Ba2ZnO3 (Cmc21) / GGA-PBEsol (remark: without LO-TO splitting) / highest Γ-point phonon frequency 623 cm-1
In₄As₂NP (Cm, no. 8), P = 2 GPa / r2SCANh / theoretical Eg^dir 0.199 eV
SiGe (P-6m2, no. 187), P = 6 GPa / PBEsol on HSE06 bands+SOC / orientation-averaged electron mobility at 300 K 405.4 cm²/Vs / electron mobility in the ab plane at 300 K 548.0 cm²/Vs / c-axis electron mobility μn (300 K) 120.3 cm²/Vs / mobility of holes in the c direction at 300 K 2814 cm²/Vs
MgYFe₄ (F-43m, no. 216) / HSE / bulk modulus B 81 GPa